Computed values

According to r2SCAN meta-GGA, La4In2O9 in C2/m has a formation energy from the elements of -3.04 eV per atom.